Calculations on Cs2K2Mg3F10 (No. 64) with r²SCAN+rVV10 yield an energy of formation of -3.48 eV per atom.
Calculations on GdZn7Ni12O31F (No. 8) with r²SCAN+U yield a volume of 9.9 Å³ per atom.